First-principles data

tetragonal TaNiO4 (I4_1md) was studied in r2SCAN, where its net magnetic moment μ equals 0.17 Bohr magnetons per atom. Within r2SCAN, wurtzite aluminum nitride (P6_3mc) is found to have a net magnetic moment μ of 0.00 Bohr magnetons per atom. tetragonal Zr2Ge2SbTe (P4mm) was studied in r2SCAN+rVV10, where its net magnetic moment μ equals 0.00 Bohr magnetons per atom. rhombohedral Ga2CoFe5 (R3m) was studied in r2SCAN, where its net magnetic moment μ equals 1.75 Bohr magnetons per atom. Within r2SCAN, TaAlGe (Fdd2) is found to have a net magnetic moment μ of 0.00 Bohr magnetons per atom. orthorhombic In3CdZr2 (Cmmm) was studied in r2SCAN, where its net magnetic moment μ equals 0.00 Bohr magnetons per atom. monoclinic Bi2PtPdSr (P2_1/m) was studied in r2SCAN+rVV10, where its net magnetic moment μ equals 0.00 Bohr magnetons per atom. Within r2SCAN, monoclinic HfY4N5 (C2/m) is found to have a net magnetic moment μ of 0.00 Bohr magnetons per atom. Within r2SCAN, HfTaB2 (Amm2) is found to have a net magnetic moment μ of 0.00 Bohr magnetons per atom. AuCu3-type Ga3Lu was studied in r2SCAN, where its net magnetic moment μ equals 0.00 Bohr magnetons per atom. cubic Ga3Y (Pm-3m) was studied in r2SCAN, where its net magnetic moment μ equals 0.00 Bohr magnetons per atom. Within r2SCAN, ZrNi2Al5 (I4/mmm) is found to have a net magnetic moment μ of 0.00 Bohr magnetons per atom. Within r2SCAN, trigonal Be2CaAs2 (P-3m1) is found to have a net magnetic moment μ of 0.00 Bohr magnetons per atom. Within r2SCAN, tetragonal CuHfGeAs (P4/nmm) is found to have a net magnetic moment μ of 0.00 Bohr magnetons per atom. hexagonal Zr2GeTe (P6_3/mmc) was studied in r2SCAN, where its net magnetic moment μ equals 0.00 Bohr magnetons per atom. Sc3SbTe2 (Immm) was studied in r2SCAN+rVV10, where its net magnetic moment μ equals 0.00 Bohr magnetons per atom.